The reaction Ge-O-H* + SiH(NMe2)3 → Ge-O-SiH(NMe2)2* + HNMe2 (next cycle's ligand exchange; following O-H* + GeCl4 → O-GeCl3* + HCl and then O-GeCl3* + H2O → O-GeCl2(OH)* + HCl and then O-GeCl2(OH)* + H2O → O-GeCl(OH)2* + HCl and then O-GeCl(OH)2* + H2O → O-Ge(OH)3* + HCl; the grafted Ge is bonded to one O of the surface) on α-cristobalite SiO2(101) with 4.9 single silanols per nm² (1.63 nm² cell) was studied in RPBE//r2SCAN+rVV10 (remark: r2SCAN+rVV10 missed its lab check on barriers; a higher saddle may lie on the way; a lower path may exist), where its transition-state energy above the adsorbed reactants equals 0.58 eV, its transition-state energy relative to the separated reactants equals 0.84 eV, its reverse activation energy relative to the adsorbed products equals 1.08 eV and its overall E$_{a}$ (max. rise from any state to a later state, incl. desorption) equals 0.84 eV.